First-principles data

r²SCAN predicts that a Ga atom (neighbours O at 1.83, 1.84, 1.87 and 1.91 Å; nearest metal Ga at 3.07 Å; 4.69 Å from the defect) at an O vacancy (charge +1; the missing O was bonded to 3 Ga; nearest metals Ga at 1.7 Å, Ga at 1.9 Å, Ga at 2.3 Å, In at 3.5 Å and Ga at 3.7 Å) in amorphous oxide of In and Ga in the atomic ratio 1:5 (remark: not checked against measurements; a learned potential made the glass; this method's Ga and In couplings were 30 to 70% too small in two measured radicals; the isotropic part lacks core polarization; this form is never the stable one in HSE06) has an isotropic ⁶⁹Ga hyperfine coupling of 32.9 MHz, a principal ⁶⁹Ga hyperfine value (smallest in size) of 31.2 MHz, a principal ⁶⁹Ga hyperfine value (middle in size) of 31.6 MHz and a principal ⁶⁹Ga hyperfine value (largest in size) of 35.7 MHz.
HSE06 on r2SCAN geometries predicts that a Ga atom (neighbours O at 1.81, 1.88 and 1.90 Å; nearest metal Zn at 3.14 Å; 1.75 Å from the defect) with the most spin in its sphere at an O vacancy (charge +1; the missing O was bonded to 1 In and 2 Ga; nearest metals Ga at 1.8 Å, In at 2.0 Å, Ga at 2.2 Å, Zn at 3.4 Å and In at 3.6 Å) in a-InGaZnO (In:Ga:Zn = 2:1:1) (remark: not checked against measurements; a learned potential made the glass; this method's Ga and In couplings were 30 to 70% too small in two measured radicals; the isotropic part lacks core polarization; this form is never the stable one in HSE06) has an isotropic ⁶⁹Ga hyperfine coupling of 1744 MHz, a principal ⁶⁹Ga hyperfine value (smallest in size) of 1673 MHz, a principal ⁶⁹Ga hyperfine value (middle in size) of 1676 MHz and a principal ⁶⁹Ga hyperfine value (largest in size) of 1883 MHz.